Calculated properties

At the PBEsol level, an As atom occupying an O lattice site (site 1 of 3) in O5 Ta2 (Pmmn, #59) (doped with 2.5% arsenic) shows a total spin moment m_s of the cell of 1 μ_B and a maximum local spin moment of 0.427 μ_B. According to r²SCAN+D3(BJ), a Sb atom occupying a Ge lattice site in orthorhombic CuGeO3 (Pmma, #51) (doped with 12.5% antimony) (remark: not the ground state) has a total spin moment m_s of the cell of 7 μ_B and a maximum local spin moment of 0.705 μ_B. At the LDA level, Ti substituting for Sb in Ag5SbS4 (Cmc21) (1 in 4) shows a total spin moment m_s of the cell of 0.998 μ_B and a maximum local spin moment of 0.803 μ_B. According to r²SCAN, a neutral vacancy on the In sublattice (site 3 of 4) in Al1 In2 N3 (Cm, #8) (cell size N_atoms = 36) has a total spin moment m_s of the cell of 3.001 μ_B and a maximum local spin moment of 0.500 μ_B. According to PBEsol, a neutral vacancy on the Al sublattice in Al1 Hf1 Mn4 (F-43m, #216) (cell size N_atoms = 24) (remark: doubtful) has a total spin moment m_s of the cell of 0.006 μ_B and a maximum local spin moment of 0.002 μ_B. According to PBEsol, a neutral Cs interstitial in Cs4AuBr3 (Cmmm) (32-atom cell) has a total spin moment m_s of the cell of 0.999 μ_B and a maximum local spin moment of 0.044 μ_B. According to PBEsol, a Se atom occupying a Cl lattice site in Au1 Cl1 Rb2 (R-3m, #166) (1 out of 7) has a total spin moment m_s of the cell of 0.997 μ_B. At the r²SCAN+SOC level, a Bi atom occupying a Ba lattice site in scheelite-type BaWO4 (1 out of 4) (remark: doubtful) shows a total spin moment m_s of the cell of 0.732 μ_B, a maximum local spin moment of 0.328 μ_B and a maximum on-site orbital magnetic moment (absolute value) of 0.251 μ_B. According to r²SCAN+rVV10, a neutral Te vacancy (site 4 of 8) in WMo2VTe8 (P3m1) (36-atom cell) has a total spin moment m_s of the cell of 5.055 μ_B and a maximum local spin moment of 1.252 μ_B. At the SOGGA level, a neutral vacancy on the Al sublattice (site 1 of 2) in Al2 Nb1 O8 Ta1 (C2, #5) (cell size N_atoms = 24) shows a total spin moment m_s of the cell of 2.97 μ_B and a maximum local spin moment of 0.447 μ_B. At the r²SCAN level, a Bi atom occupying a Si lattice site in orthorhombic BeSiN2 (Pna2_1, #33) (1 out of 16) shows a total spin moment m_s of the cell of 1 μ_B and a maximum local spin moment of 0.194 μ_B. According to sX-LDA, a C atom occupying a N lattice site (site 2 of 8) in Al1 B4 Ga3 N8 (Pm, #6) (doped with 6.25% carbon) (remark: doubtful) has a total spin moment m_s of the cell of 0.333 μ_B and a maximum local spin moment of 0.197 μ_B. According to PBEsol, a Hg atom occupying an Al lattice site in sodalite-type Cd4Al6O12Te (1 out of 12) has a total spin moment m_s of the cell of 1 μ_B and a maximum local spin moment of 0.211 μ_B. At the r²SCAN level, a Cr atom occupying a Hf lattice site in Ge1 Hf2 (I4/mcm, #140) (1 out of 16) (remark: doubtful) shows a total spin moment m_s of the cell of 1.478 μ_B and a maximum local spin moment of 3.248 μ_B. At the r²SCAN+rVV10 level, Mo substituting for Ta in CaTaNO2 (I4/mcm) (1 in 8) shows a total spin moment m_s of the cell of 1 μ_B and a maximum local spin moment of 0.624 μ_B. At the N12 level, a neutral Mn vacancy in CsMnBr3 (P63/mmc) (30-atom cell) (remark: not the ground state) shows a total spin moment m_s of the cell of 23 μ_B and a maximum local spin moment of 4.311 μ_B. According to r²SCAN+rVV10, a Ru atom occupying a Rh lattice site in K1 Rh1 Te2 (P-3m1, #164) (1 out of 9) has a total spin moment m_s of the cell of 0.981 μ_B and a maximum local spin moment of 0.461 μ_B. According to r²SCAN+rVV10, a Pb atom occupying an In lattice site (site 1 of 2) in Hg1 In2 Se2 Te2 (C2, #5) (1 out of 10) (remark: doubtful) has a total spin moment m_s of the cell of 0.500 μ_B and a maximum local spin moment of 0.079 μ_B. According to HSE06, Br substituting for S in AgZn2MnS4 (I-42m) (1 in 16) has a total spin moment m_s of the cell of 17 μ_B and a maximum local spin moment of 4.228 μ_B. According to r²SCAN, a Rh atom occupying an In lattice site in In1 Ni3 (P6_3/mmc, #194) (1 out of 6) (remark: doubtful) has a total spin moment m_s of the cell of 7.364 μ_B. According to RS-DDH, a Pb atom occupying a Ga lattice site in Ga1 In1 Li2 S4 (I-4, #82) (1 out of 4) (remark: doubtful) has a total spin moment m_s of the cell of 0.500 μ_B and a maximum local spin moment of 0.080 μ_B. At the r²SCAN+D3(BJ) level, a neutral Na-on-Sn antisite in Cd1 Na2 O4 Sn1 (P2/m, #10) (cell size N_atoms = 32) shows a total spin moment m_s of the cell of 3 μ_B and a maximum local spin moment of 0.469 μ_B. At the LDA+U level, an Y atom occupying a Ba lattice site in Ba2 O7 V2 (C2/m, #12) (doped with 25% yttrium) shows a total spin moment m_s of the cell of 1 μ_B and a maximum local spin moment of 0.318 μ_B. According to optB86b-vdW, an As atom occupying a Se lattice site (3-fold site) in Ba1 Se3 Si1 (C2/m, #12) (doped with 8.33% arsenic) has a total spin moment m_s of the cell of 0.999 μ_B and a maximum local spin moment of 0.284 μ_B.